Computed values

formula; symmetry; case; method; result
TaIr2Ga; I4/mmm, #139; -; PET-OMat-S (machine-learned potential); "VRH shear modulus G 74.25 GPa; Hill-averaged Young's modulus 202.5 GPa; elastic tensor component C11 299.0 GPa; elastic tensor component C12 249.0 GPa; elastic tensor component C13 182.6 GPa; elastic tensor component C33 405.9 GPa"
Y2CrN; R-3m, #166; biaxial ε_∥ = +3%, (0001) plane; PBEsol+SOC; "near-Fermi-level density of states (DOS, window half-width ≈ 0.2 eV) 0.973 states/eV per atom; largest on-site spin moment 3.786 Bohr magnetons; largest absolute orbital contribution to an atom's magnetic moment 0.024 Bohr magnetons"
Fe3GaSn2; P6/mmm, #191; -; MACE-MPA-0 (machine-learned potential); E_form -0.04 eV per atom
MnTaGaC; P-3m1, #164; -; GGA-PBEsol; lowest q = 0 optical phonon frequency ν_opt (minus sign if imaginary) 75.02 1/cm